Simulation summary

| Formula | System | Theory | Remark | Ir 4f7/2 core-level binding energy (CLBE, Fermi-level reference, aligned to one measured peak) [eV] | Ir 4f7/2 CLS relative to the substrate component [eV] | Initial-state contribution to the Ir 4f7/2 core-level shift relative to the substrate peak [eV] | Final-state component of the Ir 4f7/2 CLS (referenced to the substrate line) [eV] |
|---|---|---|---|---|---|---|---|
| bare Ir(111) surface | surface Ir atom (bonded to H and 9 Ir; 0.1 Å above the adsorbate-free surface's top heavy atom) beside intact adsorbed AlHMe2, coverage 0.98 per nm² | r2SCAN ΔSCF on r2SCAN+rVV10 geometries | its lab check passed, but had no case like this; at best metastable, as a reacted form is lower | 60.51 | -0.30 | -0.32 | 0.02 |